an extra Rh atom in borosilicate glass with four B to 15 Si, charge +2, Fermi level at mid-gap, mean over cells' lowest sites; r²SCAN+rVV10 on r²SCAN geometries (remark: not checked against measurements; the glass is a bond-switching model); solution energy (against bulk Rh): 6.41 eV; solution energy (against a free Rh atom): 0.62 eV